Simulation summary

When the reaction AlBr2* + F* → Al vacancy + AlFBr2(g) at a top Al atom (originally bonded to 6 F) on α-AlF3(01-12), six-coordinated site (1.92 nm² cell) is calculated with ωB97M-V//r2SCAN+rVV10 (remark: not checked against measurements; a state may be metastable), the energy change on desorption of the etch product is 4.77 eV.